Simulation summary

- ZrGaAl (space group Pnma), neutral Al-on-Zr antisite, 24-atom cell, from the pure elements: DFT-r2SCAN defect formation energy 3.12 eV
- Fe$_{14}$ZnGe (space group Cmmm, #65), neutral point defect $\mathrm{Vac_{Fe}}$ (site 6 of 6), 32-atom cell, μ$_i$ = μ$_i$(pure element): vdW-DF-C09 (remark: doubtful: it includes the strain energy of another functional's geometry) defect formation energy 2.34 eV
- Mg$_3$Pd$_{12}$Al (space group P4/mmm, #123), neutral point defect $\mathrm{Vac_{Pd}}$ (site 4 of 5), 32-atom cell, μ$_i$ = μ$_i$(pure element): PET-OMat-S (machine-learned potential) defect formation energy 1.15 eV
- MgPb$_5$S$_2$Se$_4$ (space group P-1, #2), neutral point defect $\mathrm{Se_{Pb}}$ (next to 2 S and 4 Se), 36-atom cell, μ$_i$ = μ$_i$(pure element): DFT-PBEsol defect formation energy 1.97 eV
- Ta$_2$RuCoSi$_2$ (space group R-3m, #166), neutral point defect $\mathrm{H_{i}}$, 24-atom cell, μ$_i$ = μ$_i$(pure element): DFT-PBEsol defect formation energy -0.21 eV
- Zr$_3$InN$_2$ (space group P6$_3$/mmc, #194), neutral point defect $\mathrm{Zr_{In}}$, 36-atom cell, μ$_i$ = μ$_i$(pure element): DFT-HSE06 (remark: doubtful: it includes the strain energy of another functional's geometry) defect formation energy 0.62 eV
- Mo$_4$SSe$_6$Te (space group Pm, #6), neutral point defect $\mathrm{Vac_{Mo}}$ (site 3 of 4), 24-atom cell, μ$_i$ = μ$_i$(pure element): DFT (LDA) (remark: doubtful: it includes the strain energy of another functional's geometry) defect formation energy 4.39 eV
- TiTa$_2$VSi$_8$ (space group C2, #5), neutral point defect $\mathrm{Va_{Si}}$ (next to 2 Si, 2 Ti and 2 V), 36-atom cell, μ$_i$ = μ$_i$(pure element): DFT-HSE06 (remark: doubtful: it includes the strain energy of another functional's geometry) defect formation energy -1.00 eV
- ordered Si$_{0.5}$Sn$_{0.5}$ (space group Fmmm, #69), neutral point defect $\mathrm{Li_{i}}$, supercell size: 48 atoms, chemical potential limit: Si-rich: DFT-PBEsol defect formation energy -0.39 eV
- Na$_2$AuSn$_3$ (space group P6$_3$/mmc, #194), neutral point defect $\mathrm{Au_{Na}}$ (6-fold site), 24-atom cell, μ$_i$ = μ$_i$(pure element): PET-OMAD-S (machine-learned potential) defect formation energy 1.18 eV
- HfRh$_2$Co (space group P4/mmm, #123), neutral point defect $\mathrm{Rh_{Hf}}$, 32-atom cell, μ$_i$ = μ$_i$(pure element): MACE-MPA-0 (machine-learned potential) defect formation energy 3.02 eV
- Pt$_2$S$_3$ (space group R-3m, #166), neutral point defect $\mathrm{Vac_{Pt}}$ (3-fold site), supercell size: 40 atoms, chemical potential limit: Pt-rich: DFT (LDA) (remark: doubtful: it includes the strain energy of another functional's geometry) defect formation energy 2.76 eV
- CrFe$_2$GaC (space group P4/mmm, #123), neutral point defect $\mathrm{Vac_{C}}$, 30-atom cell, μ$_i$ = μ$_i$(pure element): DFT-HSE06 (remark: doubtful: it includes the strain energy of another functional's geometry) defect formation energy -0.55 eV
- Fr2LiInCl6 (space group Fm-3m), neutral Cl vacancy, 30-atom cell, from the pure elements: DFT-HSE06 (remark: doubtful: it includes the strain energy of another functional's geometry) defect formation energy 2.71 eV
- InCrGaF$_6$ (space group C2, #5), neutral point defect $\mathrm{F_{i}}$, 27-atom cell, μ$_i$ = μ$_i$(pure element): DFT-HSE06 defect formation energy -3.03 eV
- Ti$_3$Fe$_8$Pt (space group P3m1, #156), neutral point defect $\mathrm{Vac_{Ti}}$ (next to 12 Fe, 1 Pt and 3 Ti), 36-atom cell, μ$_i$ = μ$_i$(pure element): SOGGA (remark: doubtful: it includes the strain energy of another functional's geometry) defect formation energy 4.68 eV
- ScAl$_5$N$_6$ (space group P3m1, #156), neutral point defect $\mathrm{Vac_{Al}}$ (site 3 of 5), 48-atom cell, μ$_i$ = μ$_i$(pure element): DFT-r2SCAN defect formation energy 9.11 eV
- LaTa$_2$Ir$_2$ (space group I4/mmm, #139), neutral point defect $\mathrm{La_{Ta}}$, 25-atom cell, μ$_i$ = μ$_i$(pure element): optB88-vdW (remark: doubtful: it includes the strain energy of another functional's geometry) defect formation energy 1.60 eV
- Hg$_3$Zn$_3$S$_4$Se$_2$ (space group Cm, #8), neutral point defect $\mathrm{Zn_{i}}$, 36-atom cell, μ$_i$ = μ$_i$(pure element): MACE-MPA-0 (machine-learned potential) (remark: doubtful: a label or description may not fit the structure that was computed) defect formation energy 0.68 eV
- La2Co3PtAs4 (space group P-4m2), neutral Co-on-La antisite, 30-atom cell, from the pure elements: DFT-PBEsol defect formation energy 5.49 eV
- Ta$_5$W$_2$ (space group R-3m, #166), neutral point defect $\mathrm{Ta_{W}}$, supercell size: 28 atoms, chemical potential limit: W-rich: r2SCAN+SOC (remark: doubtful: it includes the strain energy of another functional's geometry) defect formation energy 0.35 eV
- InAl7As8 (space group Pmm2), neutral As-on-Al antisite (site 3 of 5), 32-atom cell, from the pure elements: DFT (LDA) (remark: doubtful: it includes the strain energy of another functional's geometry) defect formation energy 2.24 eV
- Pm2O3 (space group P-3m1), neutral O vacancy (6-fold site), 30-atom cell, O-rich: MACE-MPA-0+D3(BJ) (machine-learned potential) defect formation energy 6.17 eV
- LaHCl$_2$ (space group P6$_3$/mmc, #194), neutral point defect $\mathrm{Vac_{La}}$, 32-atom cell, μ$_i$ = μ$_i$(pure element): r2SCAN+D3(BJ)-ATM defect formation energy 8.89 eV